Calculated properties

With LC-ωPBE-D3(BJ)/SMD//B3LYP-D4, we obtain for the aqueous oxidation of the Si-As bond of SiH2(OH)-AsH2 (a cluster model of arsenic-doped silicon) by H2O2 with F⁻ (3 extra explicit water molecules, etchant 1 M with components pre-complexed, non-lowest alternative, multi-step oxidation) (remark: this method missed its lab check) a Δ‡G at 25 °C (greatest increase from the reactants or any preceding local minimum) of 88.1 kJ mol⁻¹.
With HSE, we obtain for hafnium-site zirconium paired with oxygen-site carbon in baddeleyite-type HfO₂ (charge -1, spin 1/2, on the O site with 4 Hf at a mean 2.20 Å, about C1 symmetry, nucleus: O with 3 Hf at 2.12 to 2.28 Å and 1 Zr at 2.29 Å, 2.69 Å from the atom with the most spin) (remark: this charge is never the stable one) an isotropic ¹⁷O hyperfine constant A_iso of -16.7 MHz, a uniaxial hyperfine constant b of the oxygen-17 nucleus (A∥ = a + 2b) of -5.03 MHz, a ¹⁷O quadrupole coupling constant of -0.82 MHz, an asymmetry parameter of the electric-field-gradient (EFG) tensor of 0.72, a site spin magnetisation (Voronoi-cell integration) of 0.034 electrons and a site-projected net spin of s character (PAW sphere) of 0.002 electrons.
Calculations on the reaction O-Al(acac)2* + H2O + H2O → O-Al(OH)(acac)* + Hacac + H2O (co-reactant's ligand exchange; following O-H* + Al(acac)3 → O-Al(acac)2* + Hacac; the grafted Al is bonded to one O of the surface) on α-cristobalite SiO₂(101) with a single-silanol surface concentration of 4.9 × 10¹⁴ cm⁻² (1.63 nm² supercell) with RPBE//r2SCAN+rVV10 (remark: r2SCAN+rVV10 missed its lab check on barriers; no saddle was found) yield a barrier height ΔE‡ referenced to the adsorbed reactant state of 0.23 eV and an overall energy barrier including desorption (largest rise from any state to a subsequent one) of 0.89 eV.
Calculations on the reaction O-H* + MgCp2 → O-Mg(C5H5)* + CpH (first ligand exchange) on Ge(100)-(2×1) with one OH and one H per dimer, all OH on the same side of the dimer row (1.28 nm² surface cell) with r2SCAN+rVV10 yield a length of the newly formed Mg-O bond in the product of 1.87 Å.
With transition-state theory on HSE06-D3(BJ)//r2SCAN+rVV10, we obtain for the reaction Si-H* + AlMe3 → Si-AlMe2* + CH4 (ligand exchange on a hydrogen-ended surface) on (110)-oriented silicon with H termination (1 H per surface Si) (1.25 nm² supercell) (remark: not checked against measurements) a log10(k/s⁻¹) from the adsorbed state at 300 °C of 3.0 and a log10(k/s⁻¹) from the adsorbed state at 400 °C of 4.5.
With RPBE//r2SCAN+rVV10, we obtain for the reaction MeOH → OMe* + H* (dissociative adsorption) on bare GaN(10-10) (0.99 nm² cell) (remark: not checked against measurements) an energy of adsorption before reaction, with negative values for bound states of -0.51 eV, an overall reaction energy, from the separated reactants to the product of -1.37 eV and an energy of reaction from isolated reactants to product, at the best site identified of -1.60 eV.
With DD-PBE0 on HSE06 geometries, we obtain for oxygen-site tellurium in baddeleyite (ZrO₂) (charge +1, spin 1/2, on the O site with 3 Zr at a mean 2.09 Å, about C1 symmetry, nucleus: O with 4 Zr at 2.18 to 2.30 Å and 1 O at 2.51 Å, 2.88 Å from the atom with the most spin) (remark: this charge is never the stable one; the sign means little, as η is near 1) a ¹⁷O quadrupole coupling constant of -0.68 MHz.
With rev-vdW-DF2 with HSE06 band edges, we obtain for lead-site gold in B1 PbSe (μ_i = μ_i(pure element) for every species) (remark: not checked against measurements) a defect formation energy at mid-gap of 1.72 eV and an equilibrium charge state for a mid-gap Fermi level of -1 e.
With HSE, we obtain for N on O's site in rutile SnO2 in P42/mnm (net spin 1 μB at charge +4 and 2 μB at charge +3, in a metastable form at charge +3) (remark: it has rearranged away from the named sites; the same atoms are lower as another defect; one charge is never the lowest (negative U)) a mass-weighted structural difference ΔQ = (Σ m_i ΔR_i²)^½ between charge states +4 and +3 of 2.72 amu^½ Å and a largest shift in atomic position between the relaxed +4 and +3 charge states of 0.15 Å.
With LAK on r2SCAN geometries, we obtain for an O atom (bonded to 1 In, 2 Ga and 1 Zn; 2.91 Å from the defect) at an O vacancy holding one H (charge -1; as H on metal; the missing O was bonded to 1 In and 2 Ga; nearest metals Ga at 1.9 Å, In at 2.0 Å, Ga at 2.5 Å, Zn at 2.7 Å and In at 3.1 Å) in amorphous mixed oxide of indium, gallium and zinc in the atomic proportions 1:2:1 (remark: such values missed their lab check; a learned potential made the glass; metals trap two of the electrons, and in HSE06 such forms are almost never as stable as charge +1; includes a lasting rearrangement of the glass) a ¹⁷O quadrupolar coupling constant C_Q of -2.23 MHz.
With rev-vdW-DF2, we obtain for H₂(ads) → 2 H(ads) on Mo(321) covered with 2.7 CH₂CHCH₂ nm⁻² (surface cell area 1.11 nm²) (remark: this method missed its lab check on clean surfaces' barriers) a forward activation barrier from the adsorbed reactant of 0.06 eV, a reverse barrier height, E_b,rev, from products at infinite separation on the surface of 1.30 eV, a transition-state level on the energy profile, with the gas-phase reactant as zero of -0.16 eV and a change in transition-state energy from the clean surface, with both energies relative to the gas of 0.24 eV.
Calculations on Li/Al co-substituted wurtzite ZnO with cation-site fractions of 16.7% Li and 16.7% Al (stress-free, single Zn₃₂Li₈Al₈O₄₈ special quasirandom structure, collective polarization reversal through the hexagonal-BN-like intermediate) with r²SCAN (remark: not checked against measurements) yield a ferroelectric switching barrier of 78.7 meV per formula unit, a ΔE between final and initial polarization states, E_final − E_initial, with dopants kept on their original sites of 3.0 meV per formula unit and a switched charge density along c divided by two (P_s) of 86.4 μC/cm2.
With HSE06 on r2SCAN geometries, we obtain for a Ga atom (bonded to 4 O; 3.44 Å from the defect) (the lower in coupling of 2 such) at an O vacancy with one H 2.2 Å away (charge -1; as H on metal; the missing O was bonded to 3 Ga; the metals nearest to the vacant site are Ga at 1.5 Å, Ga at 1.6 Å, Ga at 2.2 Å, In at 3.2 Å and Ga at 3.4 Å) in a-InGaO (In:Ga = 1:5) (remark: such values missed their lab check; a learned potential made the glass; metals trap two of the electrons, and in HSE06 such forms are almost never as stable as charge +1; the sign means little, as η is near 1) a NQCC C_Q for Ga-71 of -8.9 MHz.
Calculations on an O atom (bonded to 2 Ga; 3.08 Å from the defect) at an O vacancy (charge +2; the missing O was bonded to 2 In, 1 Ga and 1 Zn; nearest metals In at 2.3 Å, Zn at 2.3 Å, In at 2.9 Å, Ga at 2.9 Å and Ga at 3.4 Å) in amorphous In-Ga-Zn oxide (In:Ga:Zn = 2:3:1) with LAK on r2SCAN geometries (remark: such values missed their lab check; a learned potential made the glass) yield a ¹⁷O quadrupolar coupling constant C_Q of -5.74 MHz.
Calculations on silicon-site hafnium paired with silicon-site hafnium in β-Si₃N₄ in P6₃/m (charge -1, spin 1/2, about C1 symmetry, nucleus: Si with 4 N at 1.66 to 1.74 Å, 3.06 Å from the atom with the most spin) with HSE (remark: the isotropic part lacks core polarization) yield a ²⁹Si isotropic hyperfine coupling constant of -45.1 MHz and a ²⁹Si anisotropic HFCC A_aniso (A∥ = A_iso + 2A_aniso) of -2.32 MHz.
With rev-vdW-DF2 + harmonic transition-state theory, we obtain for hydrogen in-diffusion at the Si/Ti-terminated C54-TiSi₂(131) surface (axes a < b < c, the most weakly bound atom of an adsorbed layer of 9.5 H atoms/nm² (7 per cell), with the others left on the surface, from its most stable site on the surface to that up to 2.15 Å deep, no tunneling) (remark: not checked against measurements) a log₁₀ rate constant (s⁻¹) at 200 °C of 3.6, a log₁₀ rate constant (s⁻¹) at 300 °C of 5.2 and a log₁₀ rate constant (s⁻¹) at 400 °C of 6.4.
Calculations on nickel at an interstitial site in α-Al₂O₃ (charge +1, spin 1/2, about Ci symmetry, nucleus: Al with 6 O at 1.84 to 1.99 Å, 3.68 Å from the atom with the most spin, mean of 2 alike) with r2SCAN on HSE06 geometries yield a site spin magnetisation (Voronoi-cell integration) of 0.002 electrons.
With binary-encounter-Bethe (BEB) theory on G0W0 levels//ωB97X-D3(BJ), we obtain for gaseous GaMe2(OSiMe3) (name: dimethyl(trimethylsiloxo)gallium) (remark: not checked against measurements) a total electron-impact ionization cross section at 10 eV of 0.0192 Å², a total electron-impact ionization cross section at 12 eV of 0.674 Å², a total electron-impact ionization cross section at 15 eV of 3.02 Å², a total electron-impact ionization cross section at 20 eV of 8.75 Å², a total electron-impact ionization cross section at 30 eV of 16.6 Å² and a total electron-impact ionization cross section at 50 eV of 23.0 Å².
Calculations on O diffusion along the Σ9 (221)[1-10] symmetric tilt grain boundary in fcc Au with r²SCAN (remark: this method missed its lab check) yield an interstitial O migration energy along [11̄0] of 0.17 eV and an interstitial O migration energy along [114̄] of 0.65 eV.
With DD-r2SCAN, we obtain for a selenium antisite on the zinc site in zincblende ZnSe in F4̄3m (net magnetization 0 μB (q = +2), 1 μB (q = +1)) (remark: a lower electronic state was found; the carrier changes its orbital on the way; such barriers missed their lab check, and real ones can be far lower) an E_b (Marcus), electron capture, q = +2 of 0.86 eV, a classical barrier to hole trapping by the defect in charge state +1, from configuration-coordinate curves of 0.09 eV and a Marcus activation energy for hole capture by the defect in charge state +1 of 0.09 eV.
Calculations on an In atom (bonded to 5 O; 3.66 Å from the defect) at an O vacancy (charge +2; the missing O was bonded to 3 In and 1 Ga; nearest metals Ga at 2.0 Å, In at 2.3 Å, In at 2.4 Å, In at 2.9 Å and In at 3.5 Å) in amorphous In-Ga-Zn oxide (In:Ga:Zn = 10:1:1) with LAK on r2SCAN geometries (remark: such values missed their lab check, which had only other elements; a learned potential made the glass; includes a lasting rearrangement of the glass) yield a QCC C_Q for In-115 of 220 MHz.
With HSE06 on r2SCAN geometries, we obtain for bulk ZnO (P63mc) in which vanadium occupies 2.78% of the zinc positions (impurity density 1.2×10²¹ cm⁻³) (periodic dopants in charge state q = 0, undoped lattice parameters from r2SCAN, w/o SOC) (remark: not checked against measurements; unreliable, as the coarse k-mesh may polarize the carriers falsely) a magnetic moment per dopant atom of 2.44 μB, a site-projected magnetic moment of V of 1.86 μB and a moment carried by the atoms neighbouring vanadium of 0.02 μB.
Calculations on Sc on Hf's site next to interstitial H in HfZrO4 in Pc (net spin 1 μB at charge -1 and 0 μB at charge -2) with DD-r2SCAN (remark: one charge is never the lowest (negative U); a lower electronic state was found; such values missed their lab check) yield a lattice relaxation energy in charge state -1, starting from the relaxed structure of charge state -2 of 2.24 eV and a lattice relaxation energy in charge state -2, starting from the relaxed structure of charge state -1 of 3.31 eV.
With DD-r2SCAN, we obtain for oxygen-site nitrogen paired with oxygen-site nitrogen in zircon (ZrSiO₄) (lowest formation energy configuration for each q) (remark: not checked against measurements) a lowest principal value of the force dipole tensor at defect charge q = 0 (positive when it dilates the crystal) of -5.1 eV, a middle principal value of the elastic dipole tensor P_ij at q = 0 (positive = expands the crystal) of 5.2 eV and a largest principal value of the elastic dipole tensor in charge state 0 (positive for lattice expansion) of 10.0 eV.
With r2SCAN ΔSCF on r2SCAN+rVV10 geometries, we obtain for a C atom (bonded to 2 H, O and C) of intact adsorbed EtOH on Pt(111) (clean surface) (adsorbate coverage of 0.94 per nm²) (remark: not checked against measurements) a core-level C 1s binding-energy shift (relative to C bonded to 2 H, O and C in gaseous EtOH, after adding the adsorbate-free surface's work function) of -0.82 eV, an initial-state part of the C 1s shift (relative to C bonded to 2 H, O and C in gaseous EtOH, after adding the adsorbate-free surface's work function) of 1.57 eV and a final-state (screening) part of the C 1s shift (relative to C bonded to 2 H, O and C in gaseous EtOH, after adding the adsorbate-free surface's work function) of -2.39 eV.
With HSE06 ΔSCF on r2SCAN+rVV10 geometries, we obtain for a C atom (in C2H5S; bonded to 3 H and C) of reacted EtSH (split into C2H5S (on Y) and H (on O)) on fluorinated bixbyite Y₂O₃(111) at a bridging F coverage of 3.1 nm⁻² (adsorbate coverage of 0.52 per nm²) (remark: not checked against measurements; other products may be lower) a shift in carbon 1s binding energy from that of C bonded to 3 H and C in ethyl mercaptan vapor of -1.33 eV.
Calculations on Zn diffusion along the coincidence interface of Rh(111) with O-terminated α-quartz SiO2(0001) (matched at 13:4 surface cells, rotated by 13.9°, SiO2 strained by -1.5% and -1.5%) with r²SCAN (remark: this method missed its lab check; an idealized interface) yield a segregation energy from the energetically most favorable site in bulk rhodium (negative if exothermic) of -0.84 eV.
Calculations on the surface reaction CH₂CO* → CH₂* + CO* on the (011) face of MnP-type RhSi (lattice axes ordered b < a < c) with Si termination and 15.2 preadsorbed Si per nm² (surface cell area 1.58 nm²) with optB88-vdW//rev-vdW-DF2 (remark: the same calculation in rev-vdW-DF2 missed its lab check on clean surfaces' barriers; an adsorbed state may be short-lived; the surface itself rearranges) yield a reverse barrier height, E_b,rev, from products at infinite separation on the surface of 1.77 eV.
Calculations on NH2 adsorbed on fluorinated wurtzite ZnO(0001), with 5.6 bridging F per nm² (coverage 0.92 per nm², intact) with rev-vdW-DF2//r2SCAN+rVV10 (remark: not checked against measurements; the gap nearly closes, so it's sensitive to the cell and method; the slab has an unscreened polarization field) yield a ΔE_ads (negative means binding) of -1.29 eV.
With GGA-PBEsol, we obtain for wurtzite AlN with Ca on 16.7% of the cation sites and Hf on 16.7% of the cation sites ((0001) film at +1% biaxial strain, one quasi-random Al32Ca8Hf8N48 cell, lowest unconstrained path found for polarization reversal in 48 formula units) (remark: not checked against measurements) a ferroelectric switching barrier of 42.3 meV per formula unit.
Calculations on the prereactive complex in the gas-phase abstraction reaction of NbI₅ with SiCl₃ forming NbI₄ and SiCl₃I (calculated as a doublet) with PW6B95-D3(BJ)//ωB97X-D3(BJ) (remark: not checked against measurements) yield an enthalpy relative to the separated reactants at 298 K of -28.7 kJ mol⁻¹.
With rev-vdW-DF2, we obtain for adsorbed Si₂H₆ reacting with adsorbed Br to give adsorbed SiH₃SiH₂ plus adsorbed HBr on the Si-terminated (101̄2) surface of TaSi₂ precovered with 7.9 Br per nm² (surface cell area 1.53 nm²) (remark: not checked against measurements; the surface itself rearranges; it may split as it lands; the layer rearranges into a higher form than its reference, and a lower one may exist; an adsorbed state may be short-lived; the layer has a lower arrangement that the search missed; may include a further rebuilding of the surface) a Δ_rE for separately adsorbed species of 0.56 eV.